[r2SCAN ΔSCF on r2SCAN+rVV10 geometries] (111) surface of platinum with 25% of its fcc hollows occupied by oxygen in a 2×2 superstructure, surface O atom (bonded to H and Pt; 0.9 Å above the adsorbate-free surface's top heavy atom) beside the adsorbed product of the step Ru(dmbd)(CO)3 → C9H9O3Ru* + H* (Ru(dmbd)(CO)3 dissociates at a C-H bond of one of the diene's methyls; dmbd = 2,3-dimethylbutadiene), adsorbate coverage of 0.94 per nm² (remark: its lab check passed, but had no case like this; the program warned about the relaxation's electronic state; the product may have lower forms): core-level O 1s binding energy (from the Fermi level, calibrated to one measured line) = 529.48 eV
[HSE06 (relaxed in HSE06)] oxygen vacancy point defect in non-crystalline SnO2, EF = E_CBM, μ = ½E(O2) (remark: a learned potential made the glass; not checked against measurements; some of its traps are shallow in r2SCAN, and may ionise in a larger cell; at some sites another trap is over 1 eV lower): standard deviation over sites of the formation energy (charge 0) = 0.97 eV
[PBE0-D3(BJ)//ωB97X-D3(BJ)] gas-phase dissociative ionization e⁻ + Cr(CO)4(SMe2) → Cr(CO)3(SMe2) + CO⁺ + 2 e⁻ (remark: not checked against measurements): thermochemical threshold energy at 0 K = 15.84 eV
[r2SCAN+rVV10] TaCl5 adsorbed on a free monolayer of WS2, coverage 0.72 per nm², intact (remark: not checked against measurements): adsorption energy (negative if bound) = -0.45 eV
[r2SCAN] amorphous In2O3, O atom (bonded to 3 In; 2.75 Å from the defect) at interstitial H (charge -1; as a hydroxyl; nearest metals In at 2.5 Å, In at 2.6 Å, In at 2.8 Å, In at 2.9 Å and In at 3.0 Å) (remark: not checked against measurements; a learned potential made the glass; it may ionize in a larger cell; metals trap two of the electrons, and in HSE06 such forms are almost never as stable as charge +1; includes a lasting rearrangement of the glass; without the cell's charged background, about 0.2 eV higher per unit of positive charge; with the core hole its sign may differ): initial-state O 1s binding-energy shift (relative to its element's mean in the defect-free film) = -0.22 eV, initial-state O 1s binding-energy shift (relative to the same atom without the defect) = -0.19 eV
[r2SCAN+rVV10] HfCp2Cl2 adsorbed on hydroxylated monoclinic ZrO2(-111), with 4.5 bridging OH per nm², coverage 0.75 per nm², intact (remark: partly dissociated, with a bond stretched by over 18%; at best metastable, as a reacted form is lower in r2SCAN+rVV10; a bond of the surface opens): deformation energy of the surface = 1.75 eV, deformation energy of the adsorbate = 3.13 eV, interaction energy of the deformed adsorbate and surface = -6.61 eV
[ωB97M-V without VV10//ωB97X-D3(BJ)] gaseous W(O)Et4, name: tetraethyloxotungsten (remark: not checked against measurements): mean static electronic polarizability = 22.6 Å³
[r2SCAN+rVV10//rev-vdW-DF2] reaction Al(iPr-amd)* → Al* + iPr-amd* on Al-terminated NiAl(100), iPr-amd: N,N'-diisopropylacetamidinate (remark: this method puts whole depositions too far uphill): reaction energy (each species adsorbed separately) = -0.70 eV
[r2SCAN] a-In–Ga–Zn–O with cation ratio In:Ga:Zn = 2:1:1, O atom (bonded to 3 In and 1 Zn; 2.73 Å from the defect) at an O vacancy holding one H (charge +1; as H on metal; the missing O was bonded to 1 In and 2 Ga; nearest metals Ga at 1.7 Å, Ga at 2.2 Å, In at 2.3 Å, In at 3.0 Å and Zn at 3.4 Å) (remark: not checked against measurements; a learned potential made the glass; without the cell's charged background, about 0.2 eV higher per unit of positive charge; with the core hole its sign may differ): initial-state O 1s binding-energy shift (relative to its element's mean in the defect-free film) = -0.32 eV, initial-state O 1s binding-energy shift (relative to the same atom without the defect) = 0.01 eV
[r2SCAN] amorphous Ga-Zn oxide (Ga:Zn = 1:5), Zn atom (bonded to 4 O; 3.07 Å from the defect) at interstitial H (charge -1; as a hydroxyl; nearest metals Ga at 2.2 Å, Ga at 2.5 Å, Zn at 2.6 Å, Zn at 2.6 Å and Zn at 2.9 Å) (remark: such values missed their lab check; a learned potential made the glass; it may ionize in a larger cell; metals trap two of the electrons, and in HSE06 such forms are almost never as stable as charge +1): quadrupole coupling C_Q of ⁶⁷Zn = 33.3 MHz, field-gradient asymmetry η = 0.37
[RPBE on r2SCAN+rVV10 geometries] polar Pca2_1 Hf0.5Zr0.5O2(001) slab between the (110) faces of two tungsten electrodes shorted together, 8 cation planes thick, ordered alloy, bcc W strained to fit the film, single domain, polarization counted from cubic fluorite, with Sn in place of all the outermost cations at its top interface (remark: not checked against measurements; an interface reacted): difference between the polarities in the two interfaces' mean electron barrier (polarized up minus down) = -0.09 eV, energy difference between the polarities (polarized up minus down) = -0.60 J/m²
[r2SCAN] a-In-Ga-O (cation ratio In:Ga = 3:1), O atom (bonded to 4 In; 3.24 Å from the defect) at an O vacancy holding one H (charge -1; as H on metal; the missing O was bonded to 4 In; nearest metals In at 2.0 Å, In at 2.3 Å, In at 2.3 Å, In at 2.3 Å and In at 3.6 Å) (remark: such values missed their lab check; a learned potential made the glass; it may ionize in a larger cell; metals trap two of the electrons, and in HSE06 such forms are almost never as stable as charge +1): quadrupole coupling C_Q of ¹⁷O = -2.24 MHz, field-gradient asymmetry η = 0.81
[r2SCAN-D4//ωB97X-D3(BJ)] gas-phase reaction between Ti(CH3)Cl3 and SiF2 yielding the insertion product Ti(SiClF2)(CH3)Cl2 (remark: the same calculation in ωB97M-V missed its lab check on activation energies): activation enthalpy at 298 K (from separated reactants, singlet path) = -15.5 kJ/mol
[RPBE//r2SCAN+rVV10] AlN(0001), with three F for every four top Al atoms, after replacing 6.0 N per nm² by 3 F each, 1.00 nm² cell (remark: a rebuilt layer, which a real surface needn't reach; the polar slab has an unscreened field): shift of the vacuum level from the unmodified surface (against the potential deep in the slab) = -0.01 eV
[r2SCAN+rVV10] a free-standing (0001) film of 6 cation layers cut from wurtzite (P63mc) GaN, 2×2 cell, with 1 × (OH⁻ added on the positive face and H⁺ added on the negative face) per 35 Å² cell (remark: not checked against measurements; unsure, as the film's gap is nearly or fully closed in r2SCAN+rVV10; without spin, though a triplet is lower in r2SCAN+rVV10; includes the effect of the field from its faces' net charge; it may have no barrier to the lower form; only metastable): excess energy per surface area (mean of both faces, relative to the crystal and free H2O at 0 K) = 2.346 J/m², energy relative to the bulk wurtzite (P63mc) phase and free H2O at 0 K = 428.7 meV per cation, energy change from the bare film (per pair of charges put on the faces, taking up H2O, negative if favorable) = -5.088 eV, energy above the lowest structure found for this film = 66 meV per cation
[r2SCAN+rVV10] OH-terminated SiO2(101) (α-cristobalite, single silanols, 4.9 OH nm⁻²), etch step (*O)SiF3 + H2O(g) + H2O(g) → *OH + H2O(g) + SiF3(OH)(g) (H2O breaking the last Si-O back bond, with a second H2O as the proton's relay; once the site has reacted with 2 HF), computational cell spanning 1.63 nm² in the surface plane (remark: the saddle covers only a later part of the step): zero-point correction to the activation barrier (from the adsorbed state) = -0.07 eV, zero-point correction to the transition-state energy (relative to the separated reactants) = 0.18 eV
[transition-state theory on r2SCAN+rVV10] a-GeS2, reaction S-S + HBr → S-Br + H-S of one molecule with one S-S bond, single bond picked as typical, 2.06 Å, attacked S with S/Ge neighbour counts 1/1, leaving S with S/Ge counts 1/1, angle 102° to the bond (remark: not checked against measurements; a learned potential made the glass; the highest of 2 saddles; rough, as the saddle's unstable mode wasn't resolved; a higher saddle may lie on the way; no tunnelling or back reaction): log10 of the prefactor in s⁻¹ (including the zero-point term, 900 °C) = 11.0
[r2SCAN] B-niobium(V) oxide (space group C2/c), Au on the Nb site: Bader charge of the Au atom (defect charge +4) = 1.83 e, Bader charge of the Au atom (defect charge +3) = 1.80 e, Bader charge of the Au atom (defect charge 0) = 1.85 e, Bader charge of the Au atom (defect charge -2) = 1.39 e, Bader charge of the Au atom (defect charge -3) = 1.14 e, Bader charge of the Au atom (defect charge -4) = 0.66 e
[RPBE//rev-vdW-DF2] *HCHO → *HCO + *H on CH2CHCH2*-precovered Ru(0001), 2.9 CH2CHCH2* nm⁻², 1.02 nm² of surface per periodic cell (remark: any barrier to entering the layer is left out): energy of the transition state relative to the gas-phase reactant = -0.23 eV
[r2SCAN+rVV10] Si(110) with all other surface sites terminated by H, reaction Si(SiH3)4(g) → Si(SiH3)3* + SiH3* (dissociative adsorption) at two bonded surface atoms (bare Si and bare Si), calculated in a cell of 1.25 square nanometers (remark: its k-points omit Γ, so the gap may be too wide): highest occupied level of the slab (before the step, relative to vacuum) = -5.14 eV, lowest unoccupied level of the slab (before the step, relative to vacuum) = -4.16 eV
[binary-encounter-Bethe (BEB) theory on G0W0 levels//ωB97X-D3(BJ)] gaseous InH3(py), name: trihydrido(pyridine)indium (remark: not checked against measurements): total electron-impact ionization cross section at 10 eV = 0.190 Å², total electron-impact ionization cross section at 12 eV = 1.30 Å², total electron-impact ionization cross section at 15 eV = 3.42 Å², total electron-impact ionization cross section at 20 eV = 7.27 Å², total electron-impact ionization cross section at 30 eV = 12.9 Å², total electron-impact ionization cross section at 50 eV = 17.7 Å²
[r2SCAN+rVV10//rev-vdW-DF2] CH2CHCHCH(ads) → CH2CHCCH(ads) + H(ads) on the Rh(100) surface (remark: the same calculation in rev-vdW-DF2 missed its lab check): activation barrier from the adsorbed reactant = 0.25 eV
[binary-encounter-Bethe (BEB) theory on Hartree-Fock orbitals with an ωB97M-V threshold] gaseous SnF(OH), name: fluoro(hydroxo)tin (remark: this method missed its lab check): peak total electron-impact ionization cross section = 6.09 Å²
[CCSD(T)//ωB97X-D3(BJ)] gas-phase formation of BBr2NHN(CH3)2 and HBr from BBr3 and (CH3)2NNH2 by protonolysis (remark: the same calculation in ωB97M-V missed its lab check on activation energies; its basis overbinds saddles with such heavy atoms, so the barrier is probably too low): activation enthalpy at 298 K (from separated reactants, singlet path) = -7.7 kJ/mol
[PBEsol ΔSCF on r2SCAN+rVV10 geometries] clean Al(111), surface Al atom (bonded to 8 Al, and to C of the adsorbate; 0.2 Å above the adsorbate-free surface's top heavy atom; one of 2 alike) beside the adsorbed product of the step Me* → CH2* + H* (earlier: Me is adsorbed alone), adsorbate coverage of 0.91 per nm² (remark: its lab check passed, but had no case like this; the product may have lower forms): core-level Al 2p3/2 binding energy (from the Fermi level, calibrated to one measured line) = 72.70 eV, core-level Al 2p3/2 binding-energy shift (relative to the substrate's own line) = 0.05 eV
[r2SCAN+rVV10] hydroxylated α-Al2O3(0001) slab bearing 15.3 bridging OH per square nanometer of surface, band of the bend of OH bonded to two Al (mixed with the symmetric Mo-O stretch of O bonded to two Al and Mo; the 3rd highest in wavenumber of 3 such; 2 modes per cell) at the reacting site after the step O-H* + (O)2MoF4* → (O)3MoF3* + HF (earlier: MoF6 binds at O-H and loses F as HF, then the grafted group loses F as HF to another O-H), cell covering 1.4 square nanometres (remark: such values missed their lab check in r2SCAN+rVV10; the product may have lower forms): harmonic wavenumber of the band's lowest mode = 820 cm-1, harmonic wavenumber of the band's highest mode = 843 cm-1, harmonic wavenumber (as seen by a field normal to the surface) = 842 cm-1, harmonic wavenumber (as seen by a field parallel to the surface) = 829 cm-1
[HSE06 on r2SCAN geometries] a-In–Ga–Zn–O with cation ratio In:Ga:Zn = 2:1:3, Zn atom (with a share of the trapped electrons; neighbours O at 1.98, 2.02 and 2.11 Å; nearest metal In at 2.62 Å; 1.27 Å from the defect) at an O vacancy (charge 0; the missing O was bonded to 2 In and 1 Zn; nearest metals Zn at 1.3 Å, In at 2.1 Å, In at 2.2 Å, Ga at 2.9 Å and Ga at 3.0 Å) (remark: such values missed their lab check; a learned potential made the glass): quadrupole coupling C_Q of ⁶⁷Zn = 20.2 MHz, field-gradient asymmetry η = 0.73
[HSE06] C vacancy near the SiO2/4H-SiC(11-20) interface, 2.3 Å into the 4H-SiC from interface 1, at a site bonded to 4 Si, Fermi level at the VBM of 4H-SiC, against graphite (remark: one site in one model; not checked against measurements): formation energy (charge +2) = 1.53 eV
[HSE06 on r2SCAN geometries] amorphous In-Ga oxide (In:Ga = 1:5), O atom (bonded to 3 Ga; 2.67 Å from the defect) at an O vacancy (charge +2; the missing O was bonded to 3 Ga; nearest metals Ga at 2.1 Å, Ga at 2.5 Å, Ga at 2.8 Å, Ga at 3.1 Å and Ga at 3.2 Å) (remark: such values missed their lab check; a learned potential made the glass): quadrupole coupling C_Q of ¹⁷O = 6.00 MHz
[LDA] polar orthorhombic ZrO2 (space group Pca2_1) with 6.25% of the cations replaced by Y and 6.25% by V, zero external stress, single Zr28Y2V2O64 SQS cell, concerted ferroelectric switching via tetragonal geometry (remark: not checked against measurements; probably an upper bound): switching barrier = 8.9 meV per formula unit
[HSE06] oxygen vacancy close to the interface between amorphous SiO2 and (-201) β-Ga2O3, 1.0 Å into the β-Ga2O3 from interface 1, at a site bonded to 3 Ga + 1 Si (remark: one site in one model): net spin moment (charge state +1) = 1 μB, shortest distance across the vacancy, Ga-Ga (charge state +1) = 3.12 Å, largest Hirshfeld spin of one atom, on Ga (charge state +1) = 0.28 μB
[RPBE//r2SCAN+rVV10] amorphous InGaZnO4 with 6.9 OH per nm², reaction OH* + HCOOH → O2CH* + H2O (surface group's replacement), 1.16 nm² cell (remark: not checked against measurements; no saddle was found; one patch of a glass that a learned potential made; the barrier from the intact adsorbed state is unknown): overall barrier (largest rise from any state to a later one, desorption included) = 0.00 eV